According to r2SCAN+U+rVV10, RaFe2I8 (P-1) has a Bader partial charge averaged over Ra sites of 1.56 e, a Bader partial charge averaged over Fe sites of 1.15 e and a Bader partial charge averaged over I sites of -0.48 e.
According to r2SCAN, SrTeO4 (C2/c) has a Bader partial charge averaged over Sr sites of 1.68 e, a Bader partial charge averaged over Te sites of 3.33 e and a Bader partial charge averaged over O sites of -1.25 e.
According to r2SCAN, Li2HgGeF8 (C2/m) has a Bader partial charge averaged over Li sites of 0.93 e, a Bader partial charge averaged over Hg sites of 1.32 e, a Bader partial charge averaged over Ge sites of 2.81 e and a Bader partial charge averaged over F sites of -0.75 e.
At the r2SCAN+rVV10 level, CCl4 (P21/c) shows a Bader partial charge averaged over C sites of 0.52 e and a Bader partial charge averaged over Cl sites of -0.13 e.
According to r2SCAN+rVV10, RbNa2As (Pmmn) has a Bader partial charge averaged over Rb sites of 0.68 e, a Bader partial charge averaged over Na sites of 0.75 e and a Bader partial charge averaged over As sites of -2.18 e.
According to r2SCAN, Sr2AuAl7 (P-4m2) has a Bader partial charge averaged over Sr sites of 1.33 e, a Bader partial charge averaged over Au sites of -2.14 e and a Bader partial charge averaged over Al sites of -0.07 e.
At the r2SCAN+rVV10 level, La3InSe6 (Cmc21) shows a Bader partial charge averaged over La sites of 1.87 e, a Bader partial charge averaged over In sites of 1.13 e and a Bader partial charge averaged over Se sites of -1.12 e.
According to r2SCAN+rVV10, C7H6N2O5 (Cc) has a Bader partial charge averaged over C sites of 0.24 e, a Bader partial charge averaged over H sites of 0.10 e, a Bader partial charge averaged over O sites of -0.62 e and a Bader partial charge averaged over N sites of 0.38 e.
According to r2SCAN, Sr2CuAu6Al (C2/m) has a Bader partial charge averaged over Sr sites of 1.50 e, a Bader partial charge averaged over Cu sites of 0.18 e, a Bader partial charge averaged over Au sites of -0.85 e and a Bader partial charge averaged over Al sites of 1.92 e.
At the r2SCAN level, In3GaP4 (P-43m) shows a Bader partial charge averaged over In sites of 0.96 e, a Bader partial charge averaged over Ga sites of 0.93 e and a Bader partial charge averaged over P sites of -0.95 e.
According to r2SCAN+U, In2CrF6 (P-1) has a Bader partial charge averaged over In sites of 1.55 e, a Bader partial charge averaged over Cr sites of 1.61 e and a Bader partial charge averaged over F sites of -0.79 e.
According to r2SCAN, NiPd3Si4 (P21/m) has a Bader partial charge averaged over Ni sites of -0.33 e, a Bader partial charge averaged over Pd sites of -0.68 e and a Bader partial charge averaged over Si sites of 0.59 e.
According to r2SCAN+rVV10, Cs2U2S5 (Cmce) has a Bader partial charge averaged over Cs sites of 0.79 e, a Bader partial charge averaged over U sites of 2.10 e and a Bader partial charge averaged over S sites of -1.15 e.
At the r2SCAN level, LaCo2GeB (I4mm) shows a Bader partial charge averaged over La sites of 1.48 e, a Bader partial charge averaged over Co sites of -0.19 e, a Bader partial charge averaged over Ge sites of -0.54 e and a Bader partial charge averaged over B sites of -0.56 e.
According to r2SCAN, La17Al4Ge9N33 (F-43m) has a Bader partial charge averaged over La sites of 1.94 e, a Bader partial charge averaged over Al sites of 2.47 e, a Bader partial charge averaged over Ge sites of 1.97 e and a Bader partial charge averaged over N sites of -1.84 e.
According to r2SCAN, HfPd6Al5 (Immm) has a Bader partial charge averaged over Hf sites of 1.77 e, a Bader partial charge averaged over Pd sites of -1.67 e and a Bader partial charge averaged over Al sites of 1.65 e.